Simulation summary

formula	system	functional	remark	Ta 4f XPS binding energy difference (solid vs. Fermi level minus gas-phase TaF5 vs. vacuum level) [eV]	Ta 4f XPS chemical shift from the mean line of the electrode interior in the defect-free stack [eV]
amorphous HfO2 layer between (001)-oriented TaN electrodes with an additional 4.8 oxygen atoms per square nanometre	Ta atom (bonded to 1 H at 1.78 Å, 2 O at 2.03 to 2.10 Å and 5 N at 2.25 to 2.44 Å; bonded to the added H; 0.5 Å outside the electrode's outer plane) at interstitial H (1.8 Å into the amorphous HfO2 from the electrode's outer plane) in a stack	r²SCAN ΔSCF	atoms' shifts narrowly missed their lab check; one small model of the interface; the stack has a lower, rebuilt form	-10.81	1.05